Simulation summary

A neutral vacancy on the O sublattice (V_{O}) in SrSc2O4 [#227] (56-atom cell, from the pure elements) was studied in PBEsol, where its formation energy E_f equals 6.24 eV.